Computed values

OH- and NH-covered beta-phase Si₃N₄(0001) (6.0 and 6.0 per nm², respectively), F atom (bonded to B; accepting an H bond from N; one of 2 alike) of intact adsorbed BF3, at a coverage of 0.67/nm² | HSE06 ΔSCF on r²SCAN+rVV10 geometries (remark: not checked against measurements; the surface is metastable, as it has a lower form; a bond of the surface opens) | EB(F 1s) − EB(F 1s, F bonded to B in BF₃ gas) -4.23 eV
clean Al(111), F atom (in F5W; bonded to W, and to Al of the surface; one of 3 alike) of the adsorbed product of the step WF6 → WF5* + F*, at a coverage of 0.91/nm² | RPBE ΔSCF on r²SCAN+rVV10 geometries (remark: not checked against measurements; the product may have lower forms) | ΔBE(F 1s) vs. F bonded to W in WF₆(g) (adsorbate-free surface work function Φ added) -3.82 eV
wurtzite GaN (P63mc), F on N's site next to Mg on Ga's site, charge -1, atom: F with 2 Ga at 1.90 to 2.20 Å and 1 Mg at 1.91 Å, part of the defect | PBEsol ΔSCF on r²SCAN geometries (remark: such values missed their lab check, which had only other elements) | F 1s binding energy minus that of fluorine substituting for nitrogen in charge state +2 -2.12 eV
ordered Hf₀.₅Zr₀.₅O₂ (Pc, monoclinic), scandium-fluorine pair (ScHf–FO), polar orthorhombic phase, Hf and Zr in alternate (001) planes, charge 0, on the O site with 2 Hf at 2.04 to 2.13 Å and 1 Zr at 2.17 Å, atom: F with 1 Sc at 2.15 Å, 1 Hf at 2.25 Å, 1 Zr at 2.28 Å and 4 O at 2.49 to 2.76 Å, part of the defect | r²SCAN ΔSCF (remark: such values missed their lab check, which had only other elements) | F 1s binding energy minus that of fluorine substituting for oxygen in charge state +1 -0.49 eV | initial-state term of ΔEB(F 1s) (reference: F on the O site, defect charge +1) -0.50 eV | final-state screening term in ΔEB(F 1s) relative to F_O(q = +1) 0.01 eV